Calculated properties

Crystal & Symmetry & System & Method & Remark & Result \\
\hline
gas-phase ligand exchange MoH2(EtCp)2 + SiH2Cl2 → MoH(EtCp)2Cl + SiH3Cl & - & - & PW6B95-D3(BJ)//ωB97X-D3(BJ) & not checked against measurements & enthalpy change of the reaction at 298 K 22.2 kJ/mol \\
H-covered diamond(110) & - & reaction H* + H* → H2(g) (recombinative desorption) at two bonded surface atoms (C-H and C-H), 1.07 nm² cell & HSE06-D3(BJ)//r2SCAN+rVV10 & not checked against measurements & reaction energy to the separated products 3.68 eV; reaction energy with products still adsorbed 3.59 eV; energy of desorption of the gaseous product 0.09 eV \\
pristine Ir(111) & - & band of the antisymmetric Ir-O stretch of O bonded to three Ir (2 modes per cell) at the reacting site after the step MoO2Cl2 → MoOCl2* + O*, simulation cell of 1.0 nm² & r2SCAN+rVV10 & not checked against measurements; the product may have lower forms & integrated IR absorption intensity per cell, polarised along the surface normal 0.0 km/mol \\
F on N's site with added H near the interface of SiO2 on the polar faces of GaN & - & 3.2 Å into the GaN from interface 1, the Ga face, (0001), of GaN against SiO2 & r²SCAN & one site in one model; shallow levels aren't counted; its depth differs with its charge & thermodynamically stable charge state for EF at the GaN valence band maximum 3 e; stable defect charge state at EF = EC of GaN 1 e \\
gas-phase dissociative ionization e⁻ + NMe3 → NMe2⁺ (rearranged) + CH3 + 2 e⁻ & - & parent molecule: trimethylamine & CCSD(T)//ωB97X-D3(BJ) & - & minimum energy thermochemically required for the reaction at 0 K 9.03 eV \\
single Cs atom on free-standing monolayer 1H-MoSe2 with a single Mo vacancy & - & - & HSE06+rVV10 on r2SCAN+rVV10 geometries & the same calculation in r2SCAN+rVV10 missed its lab check & E_bind at the most favourable binding site, free-atom reference, positive when bound 3.32 eV; energy at the penetration transition state, referenced to the free atom 0.95 eV; energy of the most strongly bound site measured from the adatom state on the pristine sheet -1.51 eV; energy of the penetration transition state referenced to the adatom on the pristine sheet 2.77 eV \\
4H-SiC(11-20) with 18.6 Cl per nm² adsorbed onto the initially bare surface & - & removal of one surface atom as SiCl3(g), cell area 1.07 nm² & RPBE//r2SCAN+rVV10 & not checked against measurements; a rebuilt layer, which a real surface needn't reach; an upper bound & minimum removal energy over the sites sampled, any ligands coming from the surface -0.84 eV \\
amorphous 1:3:2 indium-gallium-zinc oxide & - & Zn atom (bonded to 4 O; 2.36 Å from the defect) at interstitial H (charge +1; as a hydroxyl; nearest metals Ga at 2.3 Å, Zn at 2.4 Å, Zn at 2.4 Å, Ga at 2.7 Å and Zn at 2.7 Å) & HSE06 on r2SCAN geometries & such values missed their lab check; a learned potential made the glass & zinc-67 quadrupolar coupling C_Q 21.3 MHz \\
argutite (germanium dioxide) & - & Sc_Ge center, charge 0, spin 1/2, about Cs symmetry, nucleus: O with 3 Ge at 1.89 to 1.91 Å, 2.61 Å from the atom with the most spin, mean of 2 alike & DD-PBE0 on HSE06 geometries & - & isotropic hyperfine parameter a for ¹⁷O -5.53 MHz; uniaxial hyperfine constant b of the oxygen-17 nucleus (A∥ = a + 2b) -7.05 MHz; ¹⁷O NQCC 7.55 MHz; atomic spin population (Voronoi partitioning) 0.036 electrons \\
a-Ga2O3 & - & O atom (bonded to 3 Ga; 2.61 Å from the defect) at an O vacancy (charge 0; the missing O was bonded to 3 Ga; nearest metals Ga at 1.4 Å, Ga at 1.5 Å, Ga at 2.8 Å, Ga at 3.2 Å and Ga at 3.3 Å) & HSE06 on r2SCAN geometries & such values missed their lab check; a learned potential made the glass & ¹⁷O QCC (C_Q) 6.26 MHz \\
amorphous Ga-Zn oxide (Ga:Zn = 1:1) & - & O atom (bonded to 2 Ga and 1 Zn; 3.16 Å from the defect) at an O vacancy holding one H (charge +1; as H on metal; the missing O was bonded to 2 Ga and 1 Zn; nearest metals Ga at 1.8 Å, Zn at 2.0 Å, Ga at 3.1 Å, Ga at 3.5 Å and Zn at 3.6 Å) & HSE06 on r2SCAN geometries & such values missed their lab check; a learned potential made the glass; the sign means little, as η is near 1 & ¹⁷O QCC (C_Q) -5.04 MHz \\
aluminum & No. 225 & Al-site Ar impurity at the 60° dislocation (b = 1/2⟨110⟩), b = 1/2⟨110⟩, ξ ∥ ⟨110⟩, (111) glide plane, defect repeated periodically every 8.5 Å along the line & r2SCAN on PBEsol geometries & this method missed its lab check & binding energy to the dislocation (positive = attractive) 1.46 eV \\
vapor-phase conversion of RuF5 and SiH2I2 into RuF4I and SiH2FI by exchange of ligands & - & - & PW6B95-D3(BJ) on a saddle from the learned potential OrbMol-v2 & not checked against measurements; DFT didn't confirm this saddle & transition-state electronic energy relative to the separated reactants (quartet path, step 2 of 3) -92.9 kJ/mol \\
reaction NiCp(NO)* → Ni(Cp)* + NO* on Al/Ni-terminated NiAl(110) precovered with 4.3 C2H5 per nm² & - & A = 0.94 nm² & harmonic transition-state theory on rev-vdW-DF2 & this method missed its lab check on clean surfaces' barriers; the layer rearranges into a higher form than its reference, and a lower one may exist; the barrier may be too high, as the path starts above the reactants' lowest state; may be too fast, as any rise to the separated fragments isn't counted & log10(kf/s⁻¹) at 200 °C 5.0; log10(kf/s⁻¹) at 300 °C 6.4; log10(kf/s⁻¹) at 400 °C 7.5 \\
Si(100)-(2×1):Br with Br–Si–Si–Br dimers & - & Ga atom (in C2H6Ga; bonded to 2 C, and to Br of the surface) of reacted GaMe3 (split into C2H6BrGa (with Br from the slab, with no bond to the surface) and CH3 (on Si)), at a coverage of 0.85/nm² & r2SCAN on r2SCAN+rVV10 geometries & other products may be lower & Bader effective charge of gallium in the ground state 1.26 e; Ga Bader charge (core-hole state, incl. hole charge) 1.50 e; core-hole-induced increase in the adsorbate's Bader electron count (overestimates CT) 0.35 \\
amorphous In-Zn oxide (In:Zn = 2:1) & - & Zn atom (bonded to 4 O; 2.42 Å from the defect) at an O vacancy holding two H (charge +2; as one H on metal and a hydroxyl; the missing O was bonded to 4 In; nearest metals In at 1.9 Å, In at 2.4 Å, In at 2.5 Å, In at 2.9 Å and Zn at 3.5 Å) & LAK on r2SCAN geometries & such values missed their lab check; a learned potential made the glass & zinc-67 quadrupolar coupling C_Q 18.2 MHz \\
a shorted capacitor of polar (Pca21) ZrO2 (001) between W(110) electrodes & - & 8 cation planes thick, bcc W strained to fit the film, abrupt single-domain model, polarization counted from cubic fluorite, with 1/2 N added for each outermost cation at its top interface, polarized away from the top interface & LDA on r2SCAN+rVV10 geometries & not checked against measurements; includes any change in the interface's reconstruction & nitrogen addition energy measured from the stoichiometric interface, with an uncorrected N2 reference at 0 K -2.54 eV per N added \\
cubic BAs & F-43m & Sc on B's site & HSE & - & closest scandium–boron distance, charge state +1 2.31 Å; off-center distance of the Sc dopant, charge state +1 1.69 Å; closest scandium–arsenic distance, charge state 0 2.36 Å; off-center distance of the Sc dopant, charge state 0 1.20 Å \\
hydroxylated monoclinic HfO2(-111), with 2.3 terminal OH and 2.3 bridging OH per nm² & - & reaction O-SiH2(NHtBu)* + H2O → O-SiH2(OH)* + tBuNH2 (co-reactant's ligand exchange; following O-H* + SiH2(NHtBu)2 → O-SiH2(NHtBu)* + tBuNH2; the grafted Si is bonded to two O of the surface), 1.31 nm² cell & ωB97M-V//r2SCAN+rVV10 & r2SCAN+rVV10 missed its lab check on barriers; a higher saddle may lie on the way; other bonds change too; the barrier may be largely the molecule's release from another site & barrier for the back reaction of the adsorbed products 1.84 eV \\
α-cristobalite SiO2(101) surface with 4.9 single silanol groups per nm² & - & band of the torsion of OH bonded to Si (one mode per cell) at the reacting site before the step Si-O-H* + HfCl4 → Si-O-HfCl3* + HCl (earlier: SiCl4 binds at O-H and loses Cl as HCl, then H2O replaces the grafted group's Cl with OH, releasing HCl (three times)), simulation cell of 1.6 nm² & GGA-PBEsol & such values missed their lab check in r2SCAN+rVV10; less sure, as it couples to atoms that were held & ω_harm 611 cm-1 \\
a-In-Ga-O (cation ratio In:Ga = 1:2) & - & O atom (bonded to 2 Ga; 2.62 Å from the defect) at an O vacancy holding two H (charge 0; as two H on metals; the missing O was bonded to 3 Ga; nearest metals Ga at 1.9 Å, Ga at 2.3 Å, Ga at 2.4 Å, Ga at 2.9 Å and Ga at 3.0 Å) & r²SCAN & such values missed their lab check; a learned potential made the glass & ¹⁷O QCC (C_Q) -7.43 MHz; quadrupole asymmetry parameter η 0.08 \\
the aqueous cleavage of the Si-O bond of Si(OSiH3)2(O⁻)-OSiH3 (a cluster model of SiO2 in an alkali) by F⁻ & - & 3 further explicit waters, etchant at 1 mol/L, associative path & PBE0-D3(BJ)/SMD//B3LYP-D4 & this method missed its lab check; a structure keeps a stray imaginary mode; continuum solvation is poor at so high a charge & Gibbs energy of the second transition state relative to the separated reactants, Si–O forms and Si–O breaks, 25 °C 80.6 kJ/mol \\
SiH2Cl2 adsorbed on fluorinated anatase TiO2(001), with 4.7 terminal F per nm² & - & coverage 0.78 per nm², reacted: split into SiH2Cl (on O and Ti) and Cl (on Ti), 1 Si-Cl bond opened & ωB97M-V//r2SCAN+rVV10 & not checked against measurements; the real surface's reconstruction is left out; other products may be lower & reactive adsorption energy E_ads vs. gas-phase adsorbate (more negative = stronger binding) -0.86 eV \\
adsorbate-free TiN(100) & - & one impact of a neutral 50 eV Ar atom, incident along the normal, aimed at a point 0.1 Å from the highest Ti atom, on a line that passes 0.10 Å from Ti 0.2 Å below the top and 0.10 Å from N 2.2 Å below the top, slab at 0 K, at the moment of the greatest force on the projectile & r2SCAN molecular dynamics & one trajectory, not a mean & force acting on the projectile 100.7 eV/Å; rNN(projectile–Ti) 1.33 Å; depth of the incident particle beneath the highest host atom (negative when above) -1.01 Å; projectile KE 9.57 eV \\
HZO & No. 65 & Ag_i center & r²SCAN & this charge state isn't settled & closest silver–oxygen distance, charge state -4 2.22 Å; closest silver–oxygen distance, charge state -5 2.23 Å \\
a-Ga-Zn-O (cation ratio Ga:Zn = 2:1) & - & O atom (bonded to 1 Ga and 2 Zn; 3.86 Å from the defect) at an O vacancy with one H 2.0 Å away (charge -1; as H on metal; the missing O was bonded to 2 Ga and 2 Zn; the metals nearest to the vacant site are Ga at 1.5 Å, Zn at 1.6 Å, Ga at 2.0 Å, Zn at 2.7 Å and Zn at 2.8 Å) & r²SCAN & not checked against measurements; a learned potential made the glass; metals trap two of the electrons; without the cell's charged background, about 0.2 eV higher per unit of positive charge; with the core hole its sign may differ & ΔEB(O 1s, initial state) with respect to the pristine-film O average -0.20 eV; O 1s binding energy shift without final-state effects, relative to the same atom in the absence of the defect 0.19 eV \\
normal spinel magnesium aluminate & - & Ta_Al center & DD-RSH-CAM & - & closest tantalum–oxygen distance, charge state -1 2.17 Å; off-center distance of the Ta dopant, charge state -1 0.08 Å \\
one Ne atom on free-standing monolayer 1H-WS2 with a vacancy of one W and three of its S neighbours (cut from the upper face) & - & - & r2SCAN+rVV10 & the defect has reconstructed, with an atom moved to another site & zero-point energy shift of the penetration transition state relative to the free-gas limit 0.035 eV \\
a-In-Zn-O (cation ratio In:Zn = 1:3) & - & Zn atom (bonded to 4 O at 1.95 to 2.00 Å) (the higher in coupling of 2 such), melt-quench model no. 7, without defects & HSE06 on r2SCAN geometries & such values missed their lab check; a learned potential made the glass & zinc-67 quadrupolar coupling C_Q 17.4 MHz \\
transfer of one hydrogen atom from AlH(CH3)2* to the surface, leaving Al(CH3)2*, on IrAl(110) (Al/Ir-terminated, 7.8 preadsorbed CH3/nm²) & - & A = 1.02 nm² & rev-vdW-DF2 & this method missed its lab check on clean surfaces' barriers; the surface itself rearranges; the layer rearranges into a higher form than its reference, and a lower one may exist; any barrier to entering the layer is left out & Ea,app (from the gas-phase reactant) 0.32 eV \\
one K atom on free-standing monolayer 1H-TaS2 with two S vacancies, one in each face and as close as they can be & - & where it lands & rev-vdW-DF2 & - & nearest-neighbour K–S distance 3.46 Å \\
amorphous 5:1:6 indium-gallium-zinc oxide & - & O atom (of those within 4 Å) whose 1s level changes most at an O vacancy (charge +2) & LAK with a full core hole on r2SCAN geometries & such values missed their lab check; a learned potential made the glass; some sites aren't minima in HSE06; some sites include a lasting rearrangement of the glass & site-averaged O K-edge NEXAFS centroid for the 3 atoms with a first coordination shell of 2 In and 1 Zn (528–548 eV window, 1 eV broadening, calibrated to the experimental peak position of ZnO) 538.34 eV; center of gravity of the O K-edge absorption from 528 to 548 eV (mean of the 3 sites coordinated to 4 In, 1 eV broadening, energy scale calibrated to the measured ZnO peak) 537.96 eV; spectral center of mass of the oxygen K-edge XAS within 528–548 eV, after 1 eV broadening and alignment to the measured ZnO peak, mean over the 5 oxygen sites whose bonded neighbors are 1 indium, 1 gallium and 2 zinc 538.42 eV; site-averaged O K-edge NEXAFS centroid for the 5 atoms with a first coordination shell of 1 In and 3 Zn (528–548 eV window, 1 eV broadening, calibrated to the experimental peak position of ZnO) 538.45 eV; E_onset(defect) − E_onset(defect-free) for the O K edge of the same atom, averaged over 28 sites -0.36 eV; lowest value over 28 sites of the oxygen K-edge X-ray absorption onset shift, referenced to the same atom without the defect -1.34 eV \\